At the r2SCAN ΔSCF on r2SCAN+rVV10 geometries level, a Cl atom (bonded to Si, and to Ti of the surface; one of 2 alike) of intact adsorbed SiCl2 on clean C54-TiSi2(001) (adsorbed at a surface density of 0.64 × 10¹⁴ per cm²) (remark: not checked against measurements; the thin slab distorts; the surface is metastable, as it has a lower form; at best metastable, as a reacted form is lower) shows a Cl 2p3/2 BE shift (after adding the work function of the surface without adsorbates, reference: Cl attached to Si in SiCl2 vapor) of -2.81 eV, a Cl 2p3/2 BE shift, initial-state part (adsorbate-free surface WF added, reference: Cl bonded to Si in gas-phase SiCl2) of -0.09 eV and a Cl 2p3/2 BE shift due to final-state effects, referenced to Cl bound to Si in SiCl2 vapor (WF of the adsorbate-free surface added to the BE) of -2.72 eV. At the GGA-PBEsol level, the band of the antisymmetric deformation of CH3 bonded to Si (6 modes per cell) at the reacting site before the step O-SiMe3* + SiH(NMe2)3 → O-SiH(NMe2)2* + SiMe3(NMe2) (earlier: SiMe3(NMe2) binds at O-H and loses NMe2 as HNMe2) on hydroxylated α-cristobalite SiO2(101) (single silanols, 4.9 OH/nm²) (1.6 nm² per periodic cell) (remark: not checked against measurements) shows an IIR per cell (E ⊥ surface) of 10 km/mol. According to transition-state theory on HSE06-D3(BJ)//r2SCAN+rVV10, the etch step (*Si)3SiBr + HCl(g) → (*Si)2SiBrCl + *SiH (HCl breaking the Si-Si back bond) on Br-terminated Si(111) (one Br per surface Si atom) (A_cell = 1.15 nm²) (remark: r2SCAN+rVV10 missed its lab check on barriers) has a log₁₀ of the barrier-crossing rate (s⁻¹ per free site) from the gas phase at 25 °C and 1 Torr of -56.9, a log₁₀ of the barrier-crossing rate (s⁻¹ per free site) from the gas phase at 250 °C and 1 Torr of -31.6, a log₁₀ of the barrier-crossing rate (s⁻¹ per free site) from the gas phase at 600 °C and 1 Torr of -18.0, a log10 of the forward rate constant (s⁻¹) at 25 °C, starting from the adsorbed reactant of -51.2 and a log10 of the forward rate constant (s⁻¹) at 250 °C, starting from the adsorbed reactant of -24.9. At the PBEsol at r2SCAN's lattice level, the aluminum-hafnium pair (Al(La)–Hf(La)) in hexagonal La2O3 (charge +1, C1 but nearly Cs symmetry, local vibrational mode: the highest of 5, mainly a stretch of O-Al) (remark: its lab check passed, but had no case like this) shows a harmonic vibrational frequency of 677 cm^-1. At the LAK on r2SCAN geometries level, a Zn atom (bonded to 4 O; 3.34 Å from the defect) at an O vacancy holding one H (charge +1; as H on metal; the missing O was bonded to 1 Ga and 3 Zn; nearest metals Zn at 1.7 Å, Zn at 2.1 Å, Zn at 2.2 Å, Ga at 3.0 Å and Zn at 3.4 Å) in amorphous Ga-Zn oxide (Ga:Zn = 1:5) (remark: such values missed their lab check; a learned potential made the glass; the sign means little, as η is near 1) shows a zinc-67 quadrupolar coupling C_Q of 21.1 MHz. According to PBEsol on HSE06 geometries, Hf on Al's site next to Zr on Al's site in wurtzite AlN (P63mc) (charge 0, spin 1, about Cs symmetry, nucleus: Al with 4 N at 1.86 to 1.90 Å, 3.2 Å from the atom with the most spin, mean of 2 alike) (remark: the ground state is unsure; the sign means little, as η is near 1) has an e²qQ/h of ²⁷Al of 2.31 MHz. According to RPBE molecular dynamics, one impact of a neutral 50 eV Ar atom on Cl-covered Cu(111) (9.1 Cl nm⁻², added to the bare surface) (θ = 0°, impact point 0.1 Å from the uppermost Cu atom, impact parameters 1.83 Å and 1.97 Å to two Cl atoms at +1.6 Å and +1.6 Å relative to the top, Ts = 0 K) (remark: not checked against measurements; one trajectory, not a mean) has a number of slab bonds broken and not re-formed between the remaining atoms after relaxation of 94 and a number of new bonds in the slab between the atoms that remain, after relaxing of 56. According to rev-vdW-DF2, the band of the symmetric Co-Cl stretch of Cl bonded to three Co (mixed with the motion of the slab's own bonds; one mode per cell) at the reacting site after the step MoO2Cl2 → MoO2Cl* + Cl* on Co(0001) (clean) (0.8 nm² per periodic cell) (remark: such values missed their lab check in r2SCAN+rVV10; the product may have lower forms) has a harmonic frequency of 304 cm^-1. At the r2SCAN+rVV10//rev-vdW-DF2 level, O3 adsorbed on the Ru(10-15) surface precovered with 5.9 × 10^14 C2H5/cm² (slab cell with a surface area of 1.35 nm²) (remark: the same calculation in rev-vdW-DF2 missed its lab check on clean surfaces; includes a transfer of charge that depends on the cell, and is probably overstated; an adsorbed state may be short-lived; only a state on top of the layer, and a chemisorbed one may have been missed; it may split as it lands; the layer has a lower arrangement that the search missed; the search may have missed a lower arrangement of the layer) shows an adsorbate binding energy (negative = attractive) of -1.08 eV. At the r2SCAN+rVV10 level, the band of the bend of OH bonded to Ga and W (the lower in wavenumber of 2 such; one mode per cell) at the reacting site before the step O-WF5* + H2O → O-WF4(OH)* + HF (earlier: WF6 binds at O-H and loses F as HF) on a-InGaZnO4 surface at a coverage of 6.9 OH/nm² (1.2 nm² per periodic cell) (remark: not checked against measurements; one small patch, and a learned potential made the glass) shows an IIR per cell (E ⊥ surface) of 15 km/mol. According to r2SCAN ΔSCF on r2SCAN+rVV10 geometries, a C atom (in a molecule with no bond to the surface; bonded to 3 H and C; one of 4 alike) of intact adsorbed SiH2(NEt2)2 on hydroxylated α-Al2O3(0001) (15.3 bridging OH/nm²) (adsorbed at a surface density of 0.73 × 10¹⁴ per cm²) (remark: not checked against measurements) has a C 1s core-level shift (CLS) relative to C bonded to 3 H and C in gas-phase SiH2(NEt2)2 of -0.96 eV, an initial-state part of the C 1s shift (relative to C bonded to 3 H and C in gaseous SiH2(NEt2)2) of -0.13 eV and a final-state (screening) part of the C 1s shift (relative to C bonded to 3 H and C in gaseous SiH2(NEt2)2) of -0.83 eV. At the HSEsol level, the lithium-lithium pair (Li(Zn)–Li(Zn)) in B4 ZnO (charge-state-specific ground-state geometry) (remark: the pair may not be bound; not checked against measurements) shows a (-/2-) CTL above the VBM of 0.95 eV, a d(ET − EV)/dp, -1/-2 level of -16 meV/GPa and a rate of change with pressure of EC − ET for the (-1/-2) level of 31 meV/GPa. At the DLPNO-CCSD(T)/CBS//B3LYP-D4 plus ωB97M-V/SMD solvation level, Si–C scission (cluster: Si(OH)3-CH3, model for: low-k OSG, etchant: aq. OH⁻) (microsolvated by 2 extra waters, 1 mol/L etchant, associative route) (remark: this method missed its lab check; B3LYP-D4 and ωB97M-V disagree, so the saddle may be misplaced) shows an overall free-energy barrier ΔG‡ (25 °C, largest climb from the reactants or any earlier minimum) of 123.3 kJ mol⁻¹ and a log10 of the reaction rate per bond in 1/s from the Eyring equation at 25 °C with 1 M etchant of -8.8. According to r2SCAN with HSE06 band edges, Re on Ta's site in Ta3N5 (Cmcm) (on the 8f site with 6 N neighbours at a mean 2.09 Å, with chemical potentials relative to the elements of 0 eV for Re and -1.68 eV for Ta) (remark: not checked against measurements) has a formation energy with the Fermi level at midgap of 1.94 eV. According to PBEsol ΔSCF on HSE06 geometries, an N atom (bonded to 3 Si at 1.72 to 1.79 Å; 3.2 Å from the defect's centre; 0.9 Å into the amorphous SiO2 from the interface) at an N vacancy with added Cl (charge +2; 1.9 Å into the amorphous SiO2 from the interface) in a stack of SiO2/Si3N4 (remark: atoms' shifts narrowly missed their lab check; one small model of the interface; atoms move off their sites) has a defect-induced shift in the N 1s binding energy of the same atom of 1.75 eV, an initial-state N 1s binding energy shift relative to the same atom in the defect-free structure of 1.85 eV and a final-state relaxation contribution to the N 1s BE shift vs. the same atom with no defect of -0.10 eV. At the DD-PBE0 on HSE06 geometries level, the boron-yttrium pair (B(Si)–Y(Hf)) in zircon-type HfSiO4 (charge -1, spin 1/2, about Cs symmetry, nucleus: O with 1 B at 1.49 Å and 2 Hf at 2.21 to 2.45 Å, 2.04 Å from the atom with the most spin) (remark: the sign means little, as η is near 1) shows a nuclear quadrupole coupling constant of ¹⁷O of 9.08 MHz.